Calculated properties

We ran a calculation of effective masses (r2SCAN on HSE06's structure, without spin-orbit coupling) on Ag1 K1 (Fm-3m) and found that its mean hole effective mass m_h* is 1.31 m₀, its electron density-of-states effective mass is 1.06 m₀, its lightest principal electron mass is 0.30 m₀, its largest principal value of the conduction-band effective mass tensor is 0.30 m₀, its energy separation to the next conduction band at the CBM is 3.24 eV and its hole density-of-states effective mass is 5.23 m₀.